Simulation summary

| Compound | Space group | Case | Method | Remark | Result |
|---|---|---|---|---|---|
| Sr4Te3 | R-3m | - | PET-OMat-S+D3(BJ) (machine-learned potential) | - | formation energy from the elements -1.4 eV per atom |
| CsTl2BiF6 | R3 | - | HISS+SOC | - | theoretical band-gap energy 5.4 eV |
| CaAu2GeS4 | I222 | - | DFT-HSE06 | - | transverse acoustic velocity vT in polycrystalline form 1.216 km/s; elastic Debye temperature θD 137.5 K |
| Ca1 Co2 O6 | P-31m | with the lattice vectors of CaIr2O6 | TASK | - | DOS within ~0.2 eV of EF 0.542 states/eV per atom; spin polarization near the Fermi level -99.64 %; largest on-site spin moment 1.542 μ_B |
| Mn2SnS4 | Cmmm | +1.5% shear strain between [010] and [100] | DFT-r2SCAN | without LO-TO splitting | highest phonon wavenumber at q = 0 (without LO–TO splitting) 307 1/cm |
| CoCu5 | Cmmm | - | r²SCAN+rVV10 | - | DOS within ~0.2 eV of EF 0.338 states/eV per atom; spin polarization near the Fermi level -19.19 %; largest on-site spin moment 1.828 μ_B |
| C1 Ca1 La2 Sn1 | P4/mmm | - | DFT-r2SCAN | - | DOS within ~0.4 eV of EF 0.274 states/eV per atom |
| Lu3S2 | R-3m | - | rev-vdW-DF2 | - | volume per atom 22 A^3/atom |